First-principles data

Calculations on wurtzite GaN with a V_Ga–O_N pair at the 180° (10-10) domain boundary ({10-10} inversion domain boundary, IDB* structure, charge state q = -2, defect at (0.333, 0.667, 0) and (-0.333, 0.333, 0) in fractions of the nonpolar parent cell, defect coverage one per 99 Å²) with HSE06 on r2SCAN+rVV10 geometries (remark: not checked against measurements; uncorrected for its images' field, which can attract the wall) yield a binding energy to the wall (positive if they attract) of 0.670 eV and a size of its energy difference between the two domains of 0.000 eV.
With HSE06 on r2SCAN+rVV10 geometries, we obtain for substitutional La on the Hf site paired with one oxygen vacancy at the head-to-tail 90° (011) domain wall in Pca2₁ Hf$_{0.5}$Zr$_{0.5}$O$_{2}$ (a twin that exchanges b and c, by the operation (a,c,b), cations ordered in planes that alternate along a, charge +1, defect at (0, 0, 0) and (0.25, -0.25, -0.25) of the non-polar parent's cell, 3-fold O site, one defect per 75 Å² of wall) (remark: not checked against measurements; the periodic cell distorts the wall's potential step; the wall slides freely from some places; uncorrected for its images' field, which can attract the wall) a binding energy to the wall (positive if they attract) of 0.566 eV.
With PBEsol on r2SCAN+rVV10 geometries, we obtain for Ce on the Hf sublattice at the 180° domain boundary on (100) in polar orthorhombic Hf$_{0.5}$Zr$_{0.5}$O$_{2}$ (Pca2_1, No. 29) (with the tetragonal pattern reversed and the polar layers in register, cations ordered in planes that alternate along c, charge 0, defect at (0, 0, 0) of the non-polar parent's cell, one defect per 51 Å² of wall) (remark: not checked against measurements; the wall slides freely from some places) a binding energy to the wall (positive if they attract) of 0.222 eV.
With HSE06 on r2SCAN+rVV10 geometries, we obtain for F substituting for O at the head-to-tail 90° (101) domain wall in tetragonal PbTiO$_{3}$ (one defect per 89 Å² of domain wall, in charge state +1, at reduced coordinates (0.5, 0.5, 0) of the nonpolar parent cell) (remark: not checked against measurements; the periodic cell distorts the wall's potential step; uncorrected for its images' field, which can attract the wall) a binding energy to the wall (positive if they attract) of 0.240 eV and a size of its energy difference between the two domains of 0.006 eV.
With PBEsol on r2SCAN+rVV10 geometries, we obtain for Zr on the Hf sublattice at the 180° domain boundary on (010) in polar orthorhombic Hf$_{0.5}$Zr$_{0.5}$O$_{2}$ (Pca2_1, No. 29) (same tetragonal pattern in both domains, no polar-layer offset, cation species alternating by plane along [001], defect charge 0, site (0, 0, 0) of the nonpolar parent cell, wall area per defect 53 Å²) (remark: not checked against measurements) a binding energy to the wall (positive if they attract) of 0.019 eV and a size of its energy difference between the two domains of 0.000 eV.
Calculations on a vacancy of O at the 180° domain wall on (11-20) in R3c LiNbO3 (the Y wall, charge +2, defect at (0.875, 0.25, 0.625) of the non-polar parent's rhombohedral cell, one defect per 82 Å² of wall) with HSE06 on r2SCAN+rVV10 geometries (remark: not checked against measurements; uncorrected for its images' field, which can attract the wall) yield a binding energy to the wall (positive if they attract) of 0.146 eV and a size of its energy difference between the two domains of 0.002 eV.
Calculations on an O–H⁺ bonded proton at the (100)-plane 180° domain wall in Pca2₁ orthorhombic Hf$_{0.5}$Zr$_{0.5}$O$_{2}$ (with the tetragonal pattern reversed and the polar layers in register, cations ordered in planes that alternate along c, charge +1, defect at (0.25, 0.75, 0.25) of the non-polar parent's cell, 3-fold O site, one defect per 51 Å² of wall) with r2SCAN+rVV10 (remark: not checked against measurements; uncorrected for its images' field, which can attract the wall) yield a binding energy to the wall (positive if they attract) of 0.349 eV and a size of its energy difference between the two domains of 0.002 eV.
Calculations on W on the Hf sublattice at the 180° domain boundary on (010) in polar orthorhombic Hf$_{0.5}$Zr$_{0.5}$O$_{2}$ (Pca2_1, No. 29) (Pbca-like wall with tetragonal mode reversed and polar layers in registry, layered cation order along c, q = +2, defect at (0, 0, 0) in the nonpolar parent cell, one defect per 53 Å² of wall) with PBEsol on r2SCAN+rVV10 geometries (remark: not checked against measurements; uncorrected for its images' field, which can attract the wall) yield a binding energy to the wall (positive if they attract) of -0.010 eV and a size of its energy difference between the two domains of 0.000 eV.
With r2SCAN+rVV10, we obtain for Hf_Al at the 180° (10-10) domain wall in wurtzite AlN (zigzag inversion domain boundary (IDB*), charge state q = +1, one defect per 93 Å² of wall) (remark: not checked against measurements; uncorrected for its images' field, which can attract the wall) a binding energy to the wall (positive if they attract) of 0.022 eV and a size of its energy difference between the two domains of 0.000 eV.
Calculations on C on the Hf sublattice at the 180° domain boundary on (010) in polar orthorhombic Hf$_{0.5}$Zr$_{0.5}$O$_{2}$ (Pca2_1, No. 29) (Pbca-like wall with tetragonal mode reversed and polar layers in registry, layered cation order along c, q = 0, defect at (0, 0, 0) in the nonpolar parent cell, one defect per 53 Å² of wall) with r2SCAN+rVV10 (remark: not checked against measurements; the two domains differ here, though by symmetry they shouldn't) yield a binding energy to the wall (positive if they attract) of -0.005 eV and a size of its energy difference between the two domains of 0.355 eV.
With LDA on r2SCAN+rVV10 geometries, we obtain for a hydrogen ion (H⁺, N–H bonded) at a wurtzite AlN 180° DW (wall plane (10-10)) (zigzag inversion domain boundary (IDB*), charge state q = +1, one defect per 93 Å² of wall) (remark: not checked against measurements; the defect partly reverses its neighbours; uncorrected for its images' field, which can attract the wall) a binding energy to the wall (positive if they attract) of 0.573 eV and a size of its energy difference between the two domains of 0.000 eV.
Calculations on a pair of B and Sc atoms, each substituting for Al, at the 180° domain wall on the (11-20) plane of wurtzite AlN (armchair inversion domain boundary, charge state 0, defect pair at (0.333, 0.667, 0) and (-0.333, 0.333, -0.5) in the nonpolar parent cell, wall area 107 Å² per pair) with r2SCAN+rVV10 (remark: not checked against measurements) yield a binding energy to the wall (positive if they attract) of 0.093 eV and a size of its energy difference between the two domains of 0.096 eV.
With HSE06 on r2SCAN+rVV10 geometries, we obtain for a vacancy of oxygen at the 180-degree domain wall on (100) in polar orthorhombic (Pca21) HfO$_{2}$ (with the tetragonal pattern reversed and the polar layers in register, charge 0, defect at (0.25, 0.75, 0.25) of the non-polar parent's cell, 3-fold O site, one defect per 51 Å² of wall) (remark: not checked against measurements; the wall slides freely from some places) a binding energy to the wall (positive if they attract) of 0.338 eV.
With LDA on r2SCAN+rVV10 geometries, we obtain for O_N at the 180° (10-10) domain wall in wurtzite AlN (zigzag inversion domain boundary (IDB*), charge state q = +1, one defect per 93 Å² of wall) (remark: not checked against measurements; uncorrected for its images' field, which can attract the wall) a binding energy to the wall (positive if they attract) of 0.133 eV and a size of its energy difference between the two domains of 0.000 eV.
With HSE06 on r2SCAN+rVV10 geometries, we obtain for lanthanum replacing hafnium paired with a vacancy of oxygen at the 180-degree domain wall on (100) in polar orthorhombic (Pca21) HfO$_{2}$ (wall: tetragonal pattern retained and polar layers in register, charge: +1, defect positions: (0.5, 0, 0.5) and (0.25, -0.25, 0.25) in nonpolar parent cell, site: O (CN 3), wall area per complex: 51 Å²) (remark: not checked against measurements; the defect changes its form as the wall passes; a layer can be half reversed, so the wall's places are only nominal; the wall slides freely from some places; the fixed cell favours places midway through a step; uncorrected for its images' field, which can attract the wall) a binding energy to the wall (positive if they attract) of 0.320 eV.
Calculations on Sc in place of Ga at the 180° domain wall on (21-30) in wurtzite GaN (an IDB* with a kink every 2½ cells, whose step moves those kinks, charge 0, one defect per 87 Å² of wall) with HSE06 on r2SCAN+rVV10 geometries (remark: not checked against measurements) yield a binding energy to the wall (positive if they attract) of 0.113 eV and a size of its energy difference between the two domains of 0.000 eV.
Calculations on P in place of N at the 180° domain wall on (21-30) in wurtzite AlN (an IDB* with a kink every 2½ cells, whose step moves those kinks, charge 0, one defect per 82 Å² of wall) with r2SCAN+rVV10 (remark: not checked against measurements; a deeper place may be missing) yield a binding energy to the wall (positive if they attract) of 0.058 eV.
Calculations on H in place of O at the 180° domain wall on (010) in polar orthorhombic (Pca21) HfO2 (with the tetragonal pattern kept and the polar layers in register, charge +1, defect at (0.25, 0.25, 0.25) of the non-polar parent's cell, 4-fold O site, one defect per 53 Å² of wall) with HSE06 on r2SCAN+rVV10 geometries (remark: not checked against measurements; uncorrected for its images' field, which can attract the wall) yield a binding energy to the wall (positive if they attract) of 0.467 eV and a size of its energy difference between the two domains of 0.001 eV.
With r2SCAN on r2SCAN+rVV10 geometries, we obtain for Ti on the Hf sublattice at the 180° domain boundary on (100) in polar orthorhombic HfO$_{2}$ (Pca2_1, No. 29) (with the tetragonal pattern reversed and the polar layers in register, charge 0, defect at (0, 0, 0) of the non-polar parent's cell, one defect per 51 Å² of wall) (remark: not checked against measurements) a binding energy to the wall (positive if they attract) of 0.138 eV and a size of its energy difference between the two domains of 0.001 eV.
With PBEsol on r2SCAN+rVV10 geometries, we obtain for Al on the Hf sublattice at the 180° domain boundary on (100) in polar orthorhombic HfO$_{2}$ (Pca2_1, No. 29) (tetragonal order parameter of equal sign on both sides, polar layers in registry, charge q = -1, defect at (0.5, 0, 0.5) referred to the nonpolar parent cell, 51 Å² of wall per defect) (remark: not checked against measurements; the wall slides freely from some places; the fixed cell favours places midway through a step; the wall is held partway through a step, so it depends on the defects' spacing; uncorrected for its images' field, which can attract the wall) a binding energy to the wall (positive if they attract) of 0.426 eV.
Calculations on Ta_Al at the 180° (21-30) domain wall in wurtzite AlN (IDB* domain wall, kink-to-kink distance 2½ cells, step carried by the kinks already present, charge state q = +2, planar defect density of 1 per 82 Å² of wall) with HSE06 on r2SCAN+rVV10 geometries (remark: not checked against measurements; uncorrected for its images' field, which can attract the wall) yield a binding energy to the wall (positive if they attract) of 0.105 eV and a size of its energy difference between the two domains of 0.000 eV.
With HSE06 on r2SCAN+rVV10 geometries, we obtain for S_N at the 180° (10-10) domain wall in wurtzite AlN (zigzag inversion domain boundary (IDB*), charge state q = +1, one defect per 93 Å² of wall) (remark: not checked against measurements; a deeper place may be missing; uncorrected for its images' field, which can attract the wall) a binding energy to the wall (positive if they attract) of 0.076 eV.
Calculations on the Gd_Hf defect at the head-to-tail 90° (011) domain wall in Pca21 HfO$_{2}$ (twin variants related by b↔c under (a,c,b), charge q = -1, defect site (0, 0, 0) referred to the nonpolar parent cell, one defect for every 74 Å² of wall) with LDA on r2SCAN+rVV10 geometries (remark: not checked against measurements; the periodic cell distorts the wall's potential step; the wall slides freely from some places; uncorrected for its images' field, which can attract the wall) yield a binding energy to the wall (positive if they attract) of 0.048 eV.
Calculations on La on the Zr sublattice at the 180° domain boundary on (010) in polar orthorhombic ZrO$_{2}$ (Pca2_1, No. 29) (defect of charge -1 at (0, 0, 0) in paraelectric parent coordinates, one per 54 Å² of Pbca-like wall, tetragonal pattern inverted, polar layers unshifted) with LDA on r2SCAN+rVV10 geometries (remark: not checked against measurements; uncorrected for its images' field, which can attract the wall) yield a binding energy to the wall (positive if they attract) of 0.071 eV and a size of its energy difference between the two domains of 0.000 eV.
With LDA on r2SCAN+rVV10 geometries, we obtain for an O–H⁺ bonded proton at the (100)-plane 180° domain wall in Pca2₁ orthorhombic ZrO$_{2}$ (with the tetragonal pattern reversed and the polar layers in register, charge +1, defect at (0.25, 0.75, 0.25) of the non-polar parent's cell, 3-fold O site, one defect per 51 Å² of wall) (remark: not checked against measurements; uncorrected for its images' field, which can attract the wall) a binding energy to the wall (positive if they attract) of 0.318 eV and a size of its energy difference between the two domains of 0.001 eV.
Calculations on Al in place of Hf paired with a vacancy of O at the 180° domain wall on (010) in polar orthorhombic (Pca21) Hf0.5Zr0.5O2 (with the tetragonal pattern reversed and the polar layers in register, which is locally Pbca, cations ordered in planes that alternate along c, charge +1, defect at (0, 0, 0) and (0.25, -0.25, -0.25) of the non-polar parent's cell, 3-fold O site, one defect per 53 Å² of wall) with LDA on r2SCAN+rVV10 geometries (remark: not checked against measurements; uncorrected for its images' field, which can attract the wall) yield a binding energy to the wall (positive if they attract) of -0.005 eV and a size of its energy difference between the two domains of 0.762 eV.
Calculations on co-substituted Sc_Al–O_N pair at the 180° (21-30) DW in wurtzite-phase AlN (kinked IDB*, kink spacing 2½ cells, migrating by kink motion, charge state +1, defect at fractional coordinates (0.333, 0.667, 0) and (0.333, 0.667, 0.5) of the nonpolar parent cell, one defect per 82 Å² of wall) with PBEsol on r2SCAN+rVV10 geometries (remark: not checked against measurements; uncorrected for its images' field, which can attract the wall) yield a binding energy to the wall (positive if they attract) of 0.149 eV and a size of its energy difference between the two domains of 0.261 eV.
With LDA on r2SCAN+rVV10 geometries, we obtain for an interstitial Li at the 180° domain wall on (010) in polar orthorhombic (Pca21) Hf0.5Zr0.5O2 (Pbca-like wall with tetragonal mode reversed and polar layers in registry, layered cation order along c, q = +1, defect at (0, 0, 0.5) in the nonpolar parent cell, one defect per 53 Å² of wall) (remark: not checked against measurements; uncorrected for its images' field, which can attract the wall) a binding energy to the wall (positive if they attract) of -0.001 eV and a size of its energy difference between the two domains of 0.000 eV.
Calculations on Y on the Hf sublattice at the 180° domain boundary on (100) in polar orthorhombic Hf$_{0.5}$Zr$_{0.5}$O$_{2}$ (Pca2_1, No. 29) (same tetragonal pattern in both domains, no polar-layer offset, cation species alternating by plane along [001], defect charge -1, site (0, 0, 0) of the nonpolar parent cell, wall area per defect 51 Å²) with HSE06 on r2SCAN+rVV10 geometries (remark: not checked against measurements; the two domains differ here, though by symmetry they shouldn't; the fixed cell favours places midway through a step; uncorrected for its images' field, which can attract the wall) yield a binding energy to the wall (positive if they attract) of -0.026 eV.
Calculations on Cr_Al at the 180° (21-30) domain wall in wurtzite AlN (IDB* domain wall, kink-to-kink distance 2½ cells, step carried by the kinks already present, charge state q = 0, planar defect density of 1 per 82 Å² of wall) with HSE06 on r2SCAN+rVV10 geometries (remark: not checked against measurements) yield a binding energy to the wall (positive if they attract) of 0.231 eV and a size of its energy difference between the two domains of 0.000 eV.
With PBEsol on r2SCAN+rVV10 geometries, we obtain for a proton bound to O at the 180° domain wall on (11-20) in R3c LiNbO3 (wall of Y type, charge +1, defect at (0.25, 0.625, 0.875) in the non-polar parent phase's rhombohedral cell, coverage of one defect per 82 Å² of wall) (remark: not checked against measurements; the defect changes its form as the wall passes; uncorrected for its images' field, which can attract the wall) a binding energy to the wall (positive if they attract) of 0.067 eV and a size of its energy difference between the two domains of 0.013 eV.
With LDA on r2SCAN+rVV10 geometries, we obtain for Cd_Al at the 180° (10-10) domain wall in wurtzite AlN (zigzag inversion domain boundary (IDB*), charge state q = -1, one defect per 93 Å² of wall) (remark: not checked against measurements; uncorrected for its images' field, which can attract the wall) a binding energy to the wall (positive if they attract) of 0.038 eV and a size of its energy difference between the two domains of 0.000 eV.